Task: estimate the r²SCAN+rVV10 result for the (10-1) surface of Sr2ZnSbN (space group P21/m) (ending in Sb over Sr).
Answer: energy of occupied surface states above the valence band maximum 0.22 eV, bulk CBM minus lowest unoccupied surface-state energy 0.21 eV and direction-averaged surface stress (tensile positive) -0.2 N/m

Task: estimate the r2SCAN meta-GGA result for monoclinic strontium carbide(10-1) (C termination above Sr).
Answer: energy of occupied surface states above the valence band maximum 0.27 eV and direction-averaged surface stress (tensile positive) 0.8 N/m